DFT results

aluminium arsenide, Si_Al–V_Al center, Cs geometry, charge q = 0; HSE06 at r2SCAN's lattice (remark: the ground state's spin is unsure); mean distance from Si to 4 As neighbours (for the defect's Si, 64-site cell, one k-point) 2.394 Å